Calculated properties

According to a mean-field microkinetic model on rev-vdW-DF2 (worse than guessing on published processes), thermal ALD of Ir on Ir(211) using sequential pulses of (MeCp)Ir(CHD), O2 and H2 (doses: 10 Pa for 2 s then 100 Pa for 10 s then 100 Pa for 10 s, with 5 s purges, chd: 1,3-cyclohexadiene) (remark: this model missed its lab check; every site acts as a step edge in the model; the precursor already loosens a ligand as it lands; the model has no sink for the precursor's carbon, so any that stays limits growth; by-products leave only because the model's crowding weakens their binding; self-limited growth; the outcome rests on a by-product's vapour pressure, which is very unsure; growth that counts as self-limited may still rise with the dose) has a net Ir growth per cycle (400 °C) of 3.6 atoms/nm². According to RPBE at r2SCAN's lattice, a vacancy of B next to interstitial H in cubic BAs (space group F-43m) (charge 0, C3v symmetry, local vibrational mode: the 2nd highest of 2, a bend or wag of H across its bond to As, 2-fold degenerate, in a phonon gap) (remark: its lab check passed, but had no case like this) has a harmonic wavenumber (64-site cell, one k-point) of 462 cm-1. At the TASK level, a regular Si atom (as a self-trapping site) near the interface of La-doped HfO2/SiO2 on Si(001) (0.3 Å into the amorphous HfO2 from interface 3, the second interface of SiO2 with HfO2, at a site bonded to 5 O) (remark: one site in one model; shallow levels aren't counted; a lower state of another sort isn't counted) shows a stable charge across the gap of Si of 0.00 e. According to HSE06, Ge on Al's site next to Zn on Al's site in wurtzite AlN (space group P63mc) (charge -1, spin 1/2, about C1 symmetry, nucleus: N with 3 Al at 1.86 to 1.88 Å and 1 Ge at 1.99 Å, 1.99 Å from the atom with the most spin) (remark: this charge is never the stable one) has an isotropic ¹⁴N hyperfine coupling a of 74.8 MHz, an axial ¹⁴N hyperfine coupling b (A∥ = a + 2b) of 6.31 MHz, a quadrupole coupling eQVzz/h of ¹⁴N of 1.28 MHz, a field-gradient asymmetry η of 0.32, a net spin on the atom (in its Voronoi cell) of 0.144 electrons and a net s spin on the atom (in its PAW sphere) of 0.024 electrons. At the r2SCAN level, an O atom (bonded to 1 Ga and 3 Zn at 1.84 to 2.07 Å) in amorphous gallium-zinc oxide (1:5 Ga:Zn) (melt-quench model no. 4, without defects) (remark: such values missed their lab check; a learned potential made the glass) shows a quadrupole coupling C_Q of ¹⁷O of 2.99 MHz and a field-gradient asymmetry η of 0.71. At the PBEsol on HSE06 geometries level, the Fe_Ga-Li_i associate in wurtzite GaN (space group P6_3mc) (charge 0, spin 2, about Cs symmetry, nucleus: Ga with 4 N at 1.91 to 1.96 Å, 3.06 Å from the atom with the most spin, mean of 2 alike) shows a quadrupole coupling eQVzz/h of ⁶⁹Ga of -6.79 MHz and a net spin on the atom (in its Voronoi cell) of 0.014 electrons. According to r2SCAN+rVV10, a surface Cu atom (bonded to O, and to O of the adsorbate; 0.6 Å below the adsorbate-free surface's top heavy atom) beside intact adsorbed EtOH on Cu2O(111) (clean surface) (adsorbate coverage of 0.81 per nm²) (remark: another termination may be more stable; the surface is metastable, as it has a lower form; includes a rearrangement of the slab) has a bond length Cu-O of 1.84 Å and a bond length Cu-O (to the adsorbate) of 1.92 Å. According to HSE06 on r2SCAN+rVV10 geometries, monoclinic Hf0.5Zr0.5O2, space group P21/c, with Sc on 9.38% and V on 9.38% of cation sites (fully relaxed Hf13Zr13Sc3V3O64 supercell, one special quasi-random structure) (remark: not checked against measurements) has a calculated band gap (counting any defect levels) of 3.33 eV.